Calculated properties

## a regular O atom near the interface of Al2O3 on cation-terminated In0.5Ga0.5As(001), 1.0 Å into the amorphous Al2O3 from interface 1, the upper cation-terminated (001) face of In0.5Ga0.5As against Al2O3, total charge +1, reaction: H in a bond of the channel → H on the interface's O
DFT (r2SCAN) results
remark: one path at one site in one model; only H's modes are counted, with one too many at the saddle; not checked against measurements
ZPE correction to the forward barrier (H): -0.053 eV
ZPE correction to E_a,fwd with D in place of H: -0.037 eV
zero-point contribution to the barrier of the back reaction with hydrogen: -0.178 eV
zero-point contribution to the barrier of the back reaction with deuterium: -0.126 eV
ZPE correction to ΔE_rxn with ordinary hydrogen (protium): 0.126 eV
ΔZPE of reaction for D: 0.089 eV

## O vacancy in the vicinity of the a-HfO₂/a-La₂O₃ interface, 2.3 Å into the amorphous La2O3 from interface 1, total charge +1, reaction: H in the O vacancy → the vacancy + H on a nearby anion
DFT (r2SCAN) results
remark: one path at one site in one model; only H's modes are counted; not checked against measurements
ZPE correction to the forward barrier (H): -0.022 eV
ZPE correction to E_a,fwd with D in place of H: -0.016 eV
zero-point contribution to the barrier of the back reaction with hydrogen: -0.142 eV
zero-point contribution to the barrier of the back reaction with deuterium: -0.100 eV
ZPE correction to ΔE_rxn with ordinary hydrogen (protium): 0.120 eV
ΔZPE of reaction for D: 0.085 eV